{"formula": "SrPtAuSb2", "sg": "P21/m", "xc": "DFT-r2SCAN", "electrons per atom (filled shells, Pt 5d)": 9.1, "band centre from the Fermi level (filled shells, Pt 5d) [eV]": -3.81, "electrons per atom (filled shells, Au 5d)": 9.7, "band centre from the Fermi level (filled shells, Au 5d) [eV]": -4.78, "electrons per atom (filled shells, Sb 5s)": 1.8, "band centre from the Fermi level (filled shells, Sb 5s) [eV]": -9.73}